crystal; space group; case; theory; remark; result; lab value
TaW4GeSi9; I4mm; +0.5% biaxial strain in the (001) plane; GGA-PBE; -; lattice strain Δd/d_0 of the (001) planes -0.191 %; -
FeCuBC; Amm2; -; LDA; "not the ground state; doubtful"; atomic volume 7.8 Å^3/atom; -
AuCuO2; R-3m; on the lattice of LaCuO2; r²SCAN; -; "electronic density of states near the Fermi level (within about 0.2 eV) 0.686 states/eV per atom; mean Fermi velocity ⟨v_F⟩ 2.802 10⁵ m/s"; -
IrRh; Pmmm, no. 47; [001] axis strained by -1.5%, remaining dimensions unchanged; LAK; -; calculated VBM–CBM gap 0.00 eV; -
LuSi2NbO8; I-4m2, no. 119; -; GGA-PBE; doubtful: it includes the strain energy of another functional's geometry; heat of formation -2.89 eV per atom; -
CuPt-ordered Ga0.5Al0.5As; -; -; GFN1-xTB (tight binding); -; wavenumber of the lowest-lying optical phonon at the Brillouin zone centre (negative if imaginary) 44.01 cm⁻¹; -
SnO2 (tin(IV) oxide); P42/nmc, no. 137; -; PET-MAD-S 1.6+D3(BJ) (machine-learned potential); doubtful: the cell is unstable against strain in DFT; "single-crystal elastic constant C11 295.8 GPa; single-crystal elastic constant C12 281.6 GPa; single-crystal elastic constant C13 79.42 GPa; single-crystal elastic constant C33 215.6 GPa; single-crystal elastic constant C44 -37.00 GPa"; -
VGeSi; I4mm, no. 107; -; PET-OMat-S (machine-learned potential); -; "single-crystal elastic constant C44 153.3 GPa; Poisson's ratio (Voigt–Reuss–Hill average) 0.222"; -
ordered In0.5Al0.5N; Pna21, no. 33; uniaxial strain ∥ [010]: +2%; MACE-MPA-0 (machine-learned potential); -; "strain-induced change in total energy 2.939 meV/atom; uniaxial stress (tension positive) 3.562 GPa"; -
24R-SiC; R3m; +3% biaxial strain in the (0001) plane; GGA-PBEsol; -; CBM effective mass 0.40 m₀; unstrained SiC (alpha, wurtzite, P63mc): electron mass 0.6 m_e (300 K)
RbCa2AsSe; I-4m2, no. 119; -; GGA-PBEsol; -; CBM effective mass 0.25 m₀; -
Cu3Au-type PtCu3; -; -; PET-OMat-S (machine-learned potential); -; atomic volume 12.8 Å^3/atom; -